* bare Ni(111) substrate, ordered monolayer of the carboxylic acid C9H18O2 (R-COOH → RCOO* + ½ H2, R = octyl), packing density 3.85 molecules/nm², 1 per supercell: r2SCAN+rVV10 on rev-vdW-DF2 geometries (remark: this kind of calculation missed its lab check; such changes were mostly too negative) ΔWF upon coating -1.31 eV